{"compound": "ordered Ge₁.₅Si₁.₅N₄", "space_group": "Pm", "system": "neutral Va_N (site 4 of 8), 28-atom cell, from the pure elements", "method": "SevenNet-0 (machine-learned potential)", "formation enthalpy [eV]": 1.97}
{"compound": "Co1 Sb1 V1", "space_group": "F4̄3m", "system": "neutral Va_V, 24-atom cell, from the pure elements", "method": "GGA-PBEsol", "formation enthalpy [eV]": -0.56}
{"compound": "InAlPAs", "space_group": "R3m", "system": "neutral As-on-In antisite, 28-atom cell, from the pure elements", "method": "PBE+D3(BJ)", "remark": "doubtful: it includes the strain energy of another functional's geometry", "formation enthalpy [eV]": 1.41}
{"compound": "Ge2 Pb1 Si1", "space_group": "P1", "system": "neutral Hᵢ, 32-atom cell, from the pure elements", "method": "GGA-PBEsol", "remark": "doubtful: it includes the strain energy of another functional's geometry", "formation enthalpy [eV]": 1.00}
{"compound": "Al1 As2 Ga3 N2", "space_group": "Cmm2", "system": "neutral Va_N, 32-atom cell, from the pure elements", "method": "GGA-PBEsol", "formation enthalpy [eV]": 1.59}
{"compound": "Co1 F6 Fe1 Na2", "space_group": "C2/m", "system": "neutral Va_F (next to 2 Co), 30-atom cell, from the pure elements", "method": "LDA", "formation enthalpy [eV]": 4.42}
{"compound": "ordered W₀.₅Mo₀.₅S₂", "system": "neutral S_Mo in a sheet, 36-atom cell, from the pure elements", "method": "PET-MAD-S 1.6 (machine-learned potential)", "formation enthalpy [eV]": 5.93}
{"compound": "Ru2ZnGe", "space_group": "P4/mmm", "system": "neutral O interstitial, 32-atom cell, from the pure elements", "method": "SevenNet-l3i5 (machine-learned potential)", "formation enthalpy [eV]": -0.48}
{"compound": "fcc platinum", "system": "neutral Va_Pt, 27-atom cell, from the pure elements", "method": "optB86b-vdW", "remark": "doubtful: it includes the strain energy of another functional's geometry", "formation enthalpy [eV]": 0.84, "measured": "Pt (fcc, Fm-3m): vacancy formation energy = 1.32 eV"}
{"compound": "ordered In₀.₅Al₀.₅N", "space_group": "Pmn2₁", "system": "neutral Va_In, 32-atom cell, from the pure elements", "method": "GGA-PBE", "formation enthalpy [eV]": 5.66}
{"compound": "NbVO5", "space_group": "Cm", "system": "neutral Nb-on-V antisite, 28-atom cell, from the pure elements", "method": "GGA-PBEsol", "formation enthalpy [eV]": -1.23}
{"compound": "In3GaSb4", "space_group": "R3m", "system": "neutral In vacancy (site 1 of 3), 32-atom cell, from the pure elements", "method": "GGA-PBEsol", "formation enthalpy [eV]": 2.06}
{"compound": "Ba1 N8 O1 Si6", "space_group": "Imm2", "system": "neutral Va_Si (next to 3 N and 1 O), 32-atom cell, from the pure elements", "method": "GGA-PBEsol", "formation enthalpy [eV]": 11.77}
{"compound": "Al2 Ga4 P3 Sb3", "space_group": "P4̄m2", "system": "neutral Va_Ga (site 2 of 2), 24-atom cell, from the pure elements", "method": "GGA-PBE", "formation enthalpy [eV]": 2.35}
{"compound": "Ge1 O8 Si2 Sn1", "space_group": "Cmm2", "system": "neutral Va_O (next to 1 Ge and 2 Si), 24-atom cell, from the pure elements", "method": "GGA-PBEsol", "formation enthalpy [eV]": 4.64}
{"compound": "In4AsPO10", "space_group": "P1", "system": "neutral In vacancy (site 4 of 4), 32-atom cell, from the pure elements", "method": "GGA-PBEsol", "remark": "doubtful: it includes the strain energy of another functional's geometry", "formation enthalpy [eV]": 5.03}
{"compound": "B2 Ba1 S4", "space_group": "Cc", "system": "neutral B_S (site 1 of 4), 28-atom cell, from the pure elements", "method": "MACE-MPA-0 (machine-learned potential)", "formation enthalpy [eV]": 2.71}
{"compound": "Au3 O2 Rb1", "space_group": "P3̄m1", "system": "neutral Va_Rb, 36-atom cell, from the pure elements", "method": "optB88-vdW", "remark": "doubtful: it includes the strain energy of another functional's geometry", "formation enthalpy [eV]": 3.43}
{"compound": "WSeTe", "space_group": "Pm", "system": "neutral W interstitial, 24-atom cell, from the pure elements", "method": "SevenNet-0 (machine-learned potential)", "remark": "doubtful: it includes the strain energy of another functional's geometry", "formation enthalpy [eV]": 3.59}
{"compound": "Cr1 Li1 S1 Se1", "space_group": "R3m", "system": "neutral Liᵢ, 28-atom cell, from the pure elements", "method": "MACE-MPA-0 (machine-learned potential)", "formation enthalpy [eV]": -0.57}
{"compound": "zinc blende aluminum phosphide", "system": "neutral Va_Al, 32-atom cell, P-rich", "method": "PET-OMat-S (machine-learned potential)", "formation enthalpy [eV]": 4.05}
{"compound": "wurtzite silicon carbide", "system": "neutral Va_C, 36-atom cell, Si-rich", "method": "GGA-PBE", "formation enthalpy [eV]": 4.20}
{"compound": "Ge1 Sb2 Se2 Te2", "space_group": "R3̄m", "system": "neutral Ge_Se, 28-atom cell, from the pure elements", "method": "SevenNet-l3i5 (machine-learned potential)", "formation enthalpy [eV]": 0.42}
{"compound": "ordered GaAs₀.₅P₀.₅", "space_group": "P4̄m2", "system": "neutral Ga_P, 32-atom cell, from the pure elements", "method": "GGA-PBE", "remark": "doubtful", "formation enthalpy [eV]": 2.09}
{"compound": "dinickel boride", "space_group": "I4/mcm", "system": "neutral Nᵢ, 24-atom cell, Ni-rich", "method": "PET-OMat-S (machine-learned potential)", "formation enthalpy [eV]": 1.93}
{"compound": "ordered Ba₀.₅Ca₀.₅Al₂", "space_group": "Pmmm", "system": "neutral Alᵢ, 24-atom cell, from the pure elements", "method": "GGA-PBE", "formation enthalpy [eV]": 0.10}
{"compound": "Pb1 S1 Se1 Sn1", "space_group": "Pmm2", "system": "neutral Va_S, 32-atom cell, from the pure elements", "method": "optB88-vdW", "remark": "doubtful: it includes the strain energy of another functional's geometry", "formation enthalpy [eV]": 2.20}
{"compound": "Ge2 Si5", "space_group": "Cm", "system": "neutral Ge_Si (site 2 of 10), 42-atom cell, Si-rich", "method": "SCAN", "remark": "doubtful: it includes the strain energy of another functional's geometry", "formation enthalpy [eV]": -0.02}
{"compound": "PdZnAl6", "space_group": "Pmmm", "system": "neutral O interstitial, 32-atom cell, from the pure elements", "method": "GGA-PBE", "formation enthalpy [eV]": -3.24}
{"compound": "S1 Se2 Te1 Zn4", "space_group": "I4̄2m", "system": "neutral Arᵢ, 32-atom cell, from the pure elements", "method": "PET-OMat-S (machine-learned potential)", "formation enthalpy [eV]": 3.91}
{"compound": "SiO2", "space_group": "P6322", "system": "neutral Li interstitial, 36-atom cell, Si-rich", "method": "GGA-PBE", "formation enthalpy [eV]": 1.71}
{"compound": "Mo1 N2 Ti1", "space_group": "P6̄m2", "system": "neutral Oᵢ, 36-atom cell, from the pure elements", "method": "GGA-PBE", "formation enthalpy [eV]": 2.85}